Simulation summary

| Compound | Method | Remark | Result |
|---|---|---|---|
| Si adatom on Au(111) | PBEsol | the same calculation in r2SCAN+rVV10 missed its lab check on barriers | adatom migration barrier for hopping in the most favourable direction 0.193 eV; exchange diffusion barrier with a surface atom 0.401 eV |
| single adatom of Co on Cu(111) with one quarter of its top-layer sites taken by Ir | RPBE | not checked against measurements; the added element's arrangement is assumed | adatom migration barrier for hopping in the most favourable direction 0.648 eV |
| Si adatom on Re(0001) | RPBE | the same calculation in r2SCAN+rVV10 missed its lab check on barriers | adatom migration barrier for hopping in the most favourable direction 0.210 eV |
| a single Al adatom on W(211) | PBEsol | the same calculation in r2SCAN+rVV10 missed its lab check on barriers | adatom migration barrier for hopping in the most favourable direction 0.458 eV; ΔE_hop, second easiest direction 1.755 eV; exchange diffusion barrier with a surface atom 2.263 eV |
| Co adatom on Rh(110) | RPBE | the same calculation in r2SCAN+rVV10 missed its lab check on barriers | adatom migration barrier for hopping in the most favourable direction 0.397 eV; ΔE_hop, second easiest direction 1.171 eV; exchange diffusion barrier with a surface atom 0.707 eV |
| Ta adatom on Ir(110) | RPBE | the same calculation in r2SCAN+rVV10 missed its lab check on barriers | adatom migration barrier for hopping in the most favourable direction 0.799 eV; ΔE_hop, second easiest direction 1.921 eV; exchange diffusion barrier with a surface atom 0.791 eV |
| a single Zn adatom on Mo(211) | PBEsol | the same calculation in r2SCAN+rVV10 missed its lab check on barriers | adatom migration barrier for hopping in the most favourable direction 0.320 eV; ΔE_hop, second easiest direction 1.079 eV; exchange diffusion barrier with a surface atom 1.607 eV |
| lone Pd adatom on H/Si(111) with every first-layer Si atom bearing one H | rev-vdW-DF2 | the same calculation in r2SCAN+rVV10 missed its lab check on barriers; the adatom is metastable, as it's lower once it enters or rearranges the surface; it lies within the top layers, so is no ordinary adatom; the saddle lies beneath the surface | adatom migration barrier for hopping in the most favourable direction 0.142 eV |
| Na adatom on Hf(0001) | PBEsol | the same calculation in r2SCAN+rVV10 missed its lab check on barriers | adatom migration barrier for hopping in the most favourable direction 0.012 eV |
| Sn/α-Al2O3(0001) (single adatom, clean surface) | HSE06//r2SCAN+rVV10 | the same calculation in r2SCAN+rVV10 missed its lab check on barriers | adatom migration barrier for hopping in the most favourable direction 0.308 eV |
| single adsorbed Pt atom on Pt(111) with I coadsorbed at 0.25 ML | PBEsol | not checked against measurements; a lower route may have been missed; the adatom is metastable, as it's lower once it enters or rearranges the surface; it may sink or react before it hops; the added element's arrangement is assumed | adatom migration barrier for hopping in the most favourable direction 0.695 eV |
| a single Ti adatom on Ru(0001) under 3% of biaxial tension | RPBE | not checked against measurements | adatom migration barrier for hopping in the most favourable direction 0.351 eV |
| a single B adatom on Ta(110) | r2SCAN+rVV10 | this method missed its lab check on barriers | adatom migration barrier for hopping in the most favourable direction 1.075 eV |